## LiLu2AgMg8S12 (F222), temperature: 300
DFT-r2SCAN results
largest principal value of the r2SCAN BTE lattice thermal conductivity tensor at room temperature: 2.16 W/(m·K)
r2SCAN-BTE orientationally averaged lattice thermal conductivity at room temperature in the isotopically pure limit: 1.71 W/(m·K)
4ph scattering rate Γ_4ph normalised by the total rate for heat-carrying modes at room temperature (BTE with r2SCAN force constants): 18.0 %
r2SCAN BTE mean free path Λ50 at 50% thermal conductivity accumulation at room temperature: 22.6 nm
r2SCAN phonon thermal conductivity in the a direction at room temperature from Boltzmann transport theory: 1.57 W/(m·K)
phonon thermal conductivity along b at room temperature from r²SCAN Boltzmann transport calculations: 2.16 W/(m·K)

## MgFe2As2 (P2/c)
DFT-r2SCAN results
bulk modulus: 75 GPa

## K2SrHgSb2 (Pmc21)
HSE06 with spin-orbit coupling results
HSE06 band gap including spin-orbit coupling: 0.31 eV
HSE06 spin splitting at the valence band maximum: 0.000 meV
Rashba parameter at the valence band maximum (HSE06): 0.02 eV Å
Rashba contribution to the spin texture at the valence band edge (HSE06): 0.00 %
HSE06 spin splitting at the conduction band minimum: 1 meV
linear-in-k spin-splitting parameter of the conduction band edge from HSE06: 0.26 eV Å

## LiLaPt2O6 (Pmn21)
DFT-r2SCAN results
cell volume per atom: 11.7 Å3/atom

## Na3AlF6 (R3)
DFT-r2SCAN results
ΔHf: -3.39 eV atom⁻¹
measured: Na3AlF6 (II): formation enthalpy = -759.6 kcal/mol

## ErCuO2 (P2/c)
r2SCAN+U results
remark: with a line 92% as strong at 276 cm⁻¹
position of the strongest IR band: 406 cm-1

## K2Ag2US4 (C2/m)
r2SCAN with independent particles and HSE06's gap, where absorption reaches 1 per μm results
remark: by direct transitions alone, 0.46 eV above the indirect gap
optical absorption edge taken at α = 1 μm⁻¹: 2.71 eV

## Ag3Au3Ge10P12 (C2), (111) slab
r2SCAN+rVV10 results
remark: may be polar
specific surface energy: 1.03 J/m²